DFT results

Task: estimate the r²SCAN+rVV10 result for Ag6V2O7 in R-3.
Answer: density ρ 6.40 g/cm³, energy relative to the most stable decomposition products 76 meV per atom and cohesive energy Ec 4.49 eV/atom

Q: What does r2SCAN give for orthorhombic Y2MgGeO6 in Pmc21?
A: The density ρ is 4.92 g/cm³, the energy relative to the most stable decomposition products is 58 meV per atom and the cohesive energy Ec is 6.17 eV/atom.

Task: estimate the PBE result for trigonal RhIr2Si2 in P-3m1 (NM calculation).
Answer: density ρ 12.62 g/cm³, cohesive energy Ec 6.60 eV/atom and electronic density of states at the Fermi level N(EF) 0.22 per eV per atom

Task: estimate the r²SCAN+rVV10 result for La(OH)3·H2O in Cm.
Answer: density ρ 3.61 g/cm³, energy relative to the most stable decomposition products 31 meV per atom and cohesive energy Ec 4.51 eV/atom

Task: estimate the r2SCAN result for triclinic Na2MnO2 in P-1.
Answer: density ρ 3.23 g/cm³, energy relative to the most stable decomposition products 78 meV per atom and cohesive energy Ec 3.84 eV/atom

Task: estimate the PBE result for ScTaIr2 in I4/mmm.
Answer: density ρ 15.34 g/cm³, energy relative to the most stable decomposition products 112 meV per atom, cohesive energy Ec 7.42 eV/atom and electronic density of states at the Fermi level N(EF) 0.84 per eV per atom

Task: estimate the r²SCAN+rVV10 result for Cu2HgI4 in P-42m.
Answer: density ρ 6.11 g/cm³, energy relative to the most stable decomposition products 10 meV per atom and cohesive energy Ec 2.36 eV/atom
As measured, Cu2HgI4 (β, cubic) has a density of 6.102 g/cm³.

Q: What does r2SCAN give for monoclinic CuN2I2 in C2/m?
A: The density ρ is 3.72 g/cm³ and the cohesive energy Ec is 3.24 eV/atom.

Q: What does r²SCAN+U give for triclinic Ag4Fe5O10 in P-1?
A: The density ρ is 5.91 g/cm³, the energy relative to the most stable decomposition products is 55 meV per atom and the electronic density of states at the Fermi level N(EF) is 0.33 per eV per atom.

Q: What does r2SCAN give for monoclinic KCr3SiO8 in Cm?
A: The density ρ is 4.35 g/cm³, the energy relative to the most stable decomposition products is 56 meV per atom and the cohesive energy Ec is 5.39 eV/atom.

Q: What does r²SCAN+rVV10 give for double perovskite Ca2MnReO6 in P21/c?
A: The density ρ is 6.01 g/cm³, the energy relative to the most stable decomposition products is -6 meV per atom and the cohesive energy Ec is 5.86 eV/atom.

Task: estimate the r2SCAN result for PmLuO3 in R3c.
Answer: density ρ 8.31 g/cm³ and energy relative to the most stable decomposition products 32 meV per atom

Q: What does rev-vdW-DF2 give for trigonal Ta2TeSe2S in P3m1?
A: The density ρ is 8.30 g/cm³ and the electronic density of states at the Fermi level N(EF) is 1.059 per eV per atom.

Task: estimate the r2SCAN result for Li3BiO3 in R-3.
Answer: density ρ 5.08 g/cm³, energy relative to the most stable decomposition products 42 meV per atom and cohesive energy Ec 3.97 eV/atom

Task: estimate the r2SCAN result for hexagonal IrPb in P6/mmm.
Answer: density ρ 15.52 g/cm³, cohesive energy Ec 4.71 eV/atom and electronic density of states at the Fermi level N(EF) 0.29 per eV per atom

Q: What does r2SCAN give for HfZrN2 in P63/mmc?
A: The density ρ is 10.40 g/cm³, the cohesive energy Ec is 7.38 eV/atom and the electronic density of states at the Fermi level N(EF) is 0.061 per eV per atom.

Q: What does PBE give for orthorhombic NdRuB2 in Pnma?
A: The density ρ is 8.30 g/cm³, the energy relative to the most stable decomposition products is 67 meV per atom and the electronic density of states at the Fermi level N(EF) is 0.84 per eV per atom.

Task: estimate the optB86b-vdW result for beta-PbO.
Answer: density ρ 9.49 g/cm³ and energy relative to the most stable decomposition products -190 meV per atom
As measured, it has a density of 9640 kg/m³ (yellow, 298 K).

Task: estimate the r²SCAN+rVV10 result for orthorhombic Tl2VBr2Cl4 in Fmmm.
Answer: density ρ 5.32 g/cm³, energy relative to the most stable decomposition products -1 meV per atom and cohesive energy Ec 3.27 eV/atom

Q: What does r²SCAN+rVV10 give for rhombohedral Ca3Rh5As in R-3m?
A: The density ρ is 7.55 g/cm³, the energy relative to the most stable decomposition products is 43 meV per atom, the cohesive energy Ec is 4.89 eV/atom and the electronic density of states at the Fermi level N(EF) is 0.58 per eV per atom.

Q: What does PBE give for hexagonal Ti5CuIn3 in P63/mcm?
A: The density ρ is 6.51 g/cm³, the cohesive energy Ec is 4.17 eV/atom and the electronic density of states at the Fermi level N(EF) is 1.25 per eV per atom.

Task: estimate the r2SCAN result for orthorhombic ScRhGe in Pnma.
Answer: density ρ 7.34 g/cm³, energy relative to the most stable decomposition products 52 meV per atom, cohesive energy Ec 5.45 eV/atom and electronic density of states at the Fermi level N(EF) 0.36 per eV per atom

Task: estimate the r²SCAN+U result for tetragonal MnI2 in I-42d.
Answer: density ρ 4.08 g/cm³ and energy relative to the most stable decomposition products 31 meV per atom
As measured, MnI2 (P-3m1) has a density of 5 g/cm³ (given as specific gravity).

Task: estimate the r²SCAN+rVV10 result for trigonal MnRe2O8 in P-3m1.
Answer: density ρ 5.32 g/cm³, energy relative to the most stable decomposition products 20 meV per atom and cohesive energy Ec 5.68 eV/atom
When MnRe2O8 (phase not stated) is measured, the density is 5.12 g/cm³.

Task: estimate the r²SCAN+rVV10 result for LiAgB2O4 in P21.
Answer: density ρ 3.71 g/cm³, energy relative to the most stable decomposition products 92 meV per atom and cohesive energy Ec 5.66 eV/atom

Q: What does r2SCAN give for trigonal Ni2ZnAl in P-3m1?
A: The density ρ is 7.47 g/cm³, the energy relative to the most stable decomposition products is 2 meV per atom, the cohesive energy Ec is 4.06 eV/atom and the electronic density of states at the Fermi level N(EF) is 0.47 per eV per atom.

Task: estimate the r2SCAN result for triclinic Cr5F12 in P-1.
Answer: density ρ 3.66 g/cm³ and cohesive energy Ec 4.49 eV/atom

Q: What does r²SCAN+rVV10 give for Ta9C8S2 in R-3m?
A: The density ρ is 12.73 g/cm³ and the electronic density of states at the Fermi level N(EF) is 0.295 per eV per atom.

Q: What does r2SCAN give for Na3Cu(PO4)2 in C2/m?
A: The density ρ is 3.46 g/cm³, the energy relative to the most stable decomposition products is 34 meV per atom and the cohesive energy Ec is 4.70 eV/atom.

Q: What does r2SCAN give for cubic Cu3Ru4O12 in Im-3?
A: The density ρ is 6.61 g/cm³, the energy relative to the most stable decomposition products is -6 meV per atom, the cohesive energy Ec is 4.75 eV/atom and the electronic density of states at the Fermi level N(EF) is 0.25 per eV per atom.

Q: What does r²SCAN+U give for monoclinic Cr4O5(OH)3 in Pm?
A: The density ρ is 4.60 g/cm³ and the electronic density of states at the Fermi level N(EF) is 0.061 per eV per atom.

Q: What does r2SCAN give for rhombohedral Fe2Ni3Si in R-3m?
A: The density ρ is 7.61 g/cm³, the energy relative to the most stable decomposition products is 93 meV per atom, the cohesive energy Ec is 4.87 eV/atom and the electronic density of states at the Fermi level N(EF) is 0.56 per eV per atom.